Calculated properties

indium zinc oxide (amorphous, 1 In per 1 Zn), In atom (bonded to 6 O; to 5 O without the defect; 2.59 Å from the defect) at interstitial H (charge +1; as a hydroxyl; nearest metals In at 2.6 Å, In at 2.6 Å, In at 2.7 Å, In at 2.8 Å and In at 2.8 Å) by r2SCAN (remark: such values missed their lab check, which had only other elements; a learned potential made the glass; includes a lasting rearrangement of the glass) → ¹¹⁵In NQCC (C_Q) -213 MHz, EFG asymmetry parameter η 0.64
NiAl (Pm$\bar{3}$m), Ir at the Al position by LAK + defect scattering theory (remark: not checked against measurements) → dilute-limit defect resistivity per at.% 10.4 μΩ cm per at.%
the gas-phase dissociation ZrO(OH)⁻ → Zr(OH)⁻ + O by ωB97M-V//ωB97X-D3(BJ) (remark: not checked against measurements) → dissociation energy at 0 K 8.31 eV
third intermediate in the aqueous cleavage of the Si-Ge bond of SiH(GeH3)F-GeH3 (a cluster model of SiGe) by F⁻, 3 further explicit waters, etchant at 1 mol/L, associative path; at this point: with the bond broken and a new group on the center by ωB97M-V/SMD//B3LYP-D4 → net atomic charge of the silicon centre from intrinsic atomic orbitals 1.35 e, leaving-germanium IAO charge -0.39 e, WBI of the newly formed Si–O bond 0.35